First-principles data

- NaLiO (P4/nmm): HSE06 computed band gap E_g 5.10 eV
- HfCu2Si2 (I4/mmm): r2SCAN volume 14.0 Å3/atom
- Rb2LiTaO4 (C222_1): r2SCAN total magnetic moment per atom 0.00 μB/atom
- K3TaTe4 (Pmn2_1): r2SCAN+rVV10 compression modulus 14 GPa
- Mg4HfSn4GeF30 (P1): r2SCAN rigidity modulus 25 GPa, Young's modulus 52 GPa
- CdSc5N5 (P4/mmm): r2SCAN total magnetic moment per atom 0.00 μB/atom
- U4Zr5C9 (C2/m), dilute Cu dopant: r2SCAN Cu solution energy E_sol 2.95 eV, copper solution energy E_sol at saturation 2.95 eV, V(cell with one Cu solute) − V(pristine cell) 9.9 Å^3, ΔH_sol(saturation) − ΔH_sol(elemental reference) 0.00 eV
- NdIr4B4 (P4_2/n): r2SCAN crystal density 13.63 g/cm^3, energy relative to competing phases -29 meV atom⁻¹, density of states at the Fermi energy 0.26 per eV per atom
- TaNb38O40 (P4), (120)-oriented surface: r2SCAN surface energy γ 1.66 J/m2
- CsNaLi6Si8O20 (P1), no spin: r2SCAN+rVV10 ΔH_f -2.81 eV atom⁻¹
- wurtzite InP: r2SCAN+rVV10 ΔH_f -0.35 eV atom⁻¹; vs measured: InP (F-43m): formation enthalpy -0.46 eV/atom (298 K)
- Cu8Al (P-31m): r2SCAN computed band gap E_g 0.00 eV